derived from Berry phases for the Born charges (r²SCAN+U) gives YWO₄ (Cmmm, orthorhombic) a max. principal BEC of W of 8.06 e.